Simulation summary

| crystal | space group | functional | E_form [eV per atom] |
|---|---|---|---|
| orthorhombic La₂AlTe | Cmcm | PET-MAD-S 1.6 (machine-learned potential) | -1.14 |